First-principles data

Si(100)-(2×1), with one H on each dimer atom, etch step (*Si)2(*SiH)GeF + HF(g) + H2O(g) → (*Si)(*SiH)GeF2 + *SiH + H2O(g) (HF breaking the Ge-Si back bond, with H2O as the proton's relay; Ge in place of the reacting Si atom), 1.18 nm² cell / RPBE//r2SCAN+rVV10 (remark: not checked against measurements) / joint adsorption energy of both molecules prior to reaction, with negative values for bound states -0.39 eV / reaction energy ΔE = E(separated products) − E(separated reactants) 0.38 eV / energy of reaction from the isolated reactants to the adsorbed products, without desorption 0.39 eV / energy of the desorbed gaseous product relative to its adsorbed state -0.01 eV
α-cristobalite SiO₂(101) slab terminated by 4.9 single Si–OH groups per nm² of surface, etch step (*O)3Si(NH2) + HF(g) + H2O(g) → (*O)3SiF + H2O(g) + NH3(g) (HF replacing NH2, with H2O as the proton's relay), 1.63 nm² cell / r2SCAN+rVV10 (remark: not checked against measurements) / simultaneous adsorption energy of both reactant molecules (below zero when bound) -1.36 eV / reaction energy ΔE_r (free reactants → free products) -0.62 eV / reaction energy E_rxn (separated reactants to separated products, best of the sites sampled) -0.73 eV / ΔE_rxn from isolated reactants to adsorbed products (before desorption) -1.93 eV / desorption energy E_des of both gas-phase products 1.30 eV
amorphous Si₃N₄ with 4.3 × 10¹⁴ F/cm² and 4.3 × 10¹⁴ NH/cm², etch step (*N)SiF3 + HF(g) + HF(g) → *NH + HF(g) + SiF4(g) (HF breaking the last Si-N back bond, with a second HF as the proton's relay; once the site has reacted with 2 HF), at the Si that starts bonded to F at 1.57, F at 1.57, F at 1.58 and N at 1.68 Å, whose 1.68 Å bond breaks, 1.16 nm² cell / r2SCAN+rVV10 (remark: not checked against measurements; a lower adsorbed state, with the proton already passed, may exist; one patch of a glass that a learned potential made; one site of one small amorphous model; the reference surface relaxed to a lower form; the surface is metastable, as it has a lower form) / simultaneous adsorption energy of both reactant molecules (below zero when bound) -1.07 eV